Simulation summary

According to r2SCAN, a V_O–H complex near the HfO₂/GaN(0001) interface (0.8 Å into the amorphous HfO2 from interface 1, the Ga face, (0001), of GaN against HfO2) (remark: one site in one model; shallow levels aren't counted; the passivant doesn't stay bonded at the defect; includes a wider rearrangement of the stack) has an equilibrium trap charge state with the Fermi level at Ev of GaN of 3 e and a stable charge state at the CBM of GaN of 1 e.

According to HSE06 on r²SCAN+rVV10 geometries, a freestanding (010)-oriented nonpolar Pbcn ZrO₂ thin film with a thickness of 8 cation layers (indexed on a 5.0 × 5.6 × 5.2 Å cell, bare) (remark: not checked against measurements; the Pbcn crystal isn't quite a minimum; it may have no barrier to the lower form; only metastable) has a specific surface energy (mean of both faces) of 2.42 J/m2 and an E_rel (reference: bulk monoclinic P21/c) of 605.3 meV per cation.

At the HSE06 level, Hf on Al's site near the interface of amorphous HfO2 on amorphous Al2O3 (1.1 Å into the amorphous Al2O3 from interface 1, at a site bonded to 5 O) (remark: one site in one model; not converged with the cell's size; this method missed its lab check) shows an effective U for charge state 0 of -0.64 eV.

According to r2SCAN, Cd-doped wurtzite ZnO with Cd on 8.33% of cation sites ((0001) film at +2% biaxial strain, one quasi-random Zn44Cd4O48 cell, single domain) (remark: not checked against measurements) has a piezoelectric coefficient e33 of 1.62 C/m², a piezoelectric coefficient e31 of -0.48 C/m², a piezoelectric coefficient e15 of -0.42 C/m² and an e31,eff of a substrate-clamped thin film of -1.47 C/m².

At the r²SCAN on HSE06 geometries level, Sn on Ge's site next to a vacancy of Si in zinc-blende SiGe in F-43m (an ordered alloy, charge +1, spin 1/2, about Cs symmetry) (remark: sensitive to the k-mesh) shows a sum of Ge atomic spin populations of 0.64 electrons, a sum of Si atomic spin populations of 0.38 electrons and a sum of Sn atomic spin populations of -0.01 electrons.

At the rev-vdW-DF2 level, SiCl4 adsorbed on Si-terminated tetragonal MoSi2(112) precovered with 3.6 (Cp) per nm² (1.65 nm² cell) (remark: the search may have missed a lower arrangement of the layer) shows a total net Bader charge summed over the adsorbate atoms of -0.01 e, a change in surface work function after adsorption of 0.00 eV and a top harmonic vibrational frequency of the adsorbed species of 591 1/cm.

At the r²SCAN with semicore states level, an In atom (bonded to 5 O at 2.07 to 2.54 Å) in In-Ga-Zn oxide (amorphous, 4:1:1 metal atomic ratio) (defect-free, quenched sample 6) (remark: such values missed their lab check, which had only other elements; a learned potential made the glass) shows a C_Q(¹¹⁵In) of -194 MHz.

According to r2SCAN, CdTe (cadmium(II) telluride) in F4̄3m, cubic (in tension along [210], other stresses relaxed) has a [001] lateral strain at a longitudinal tensile strain of 15% of -10.3 %, a [001] lateral strain at a longitudinal tensile strain of 17.5% of -12.9 %, a [001] lateral strain at a longitudinal tensile strain of 20% of -15.7 %, a [001] lateral strain at a longitudinal tensile strain of 22.5% of -18.9 %, a [001] lateral strain at a longitudinal tensile strain of 25% of -22.1 % and a [001] lateral strain at a longitudinal tensile strain of 27.5% of -25.2 %.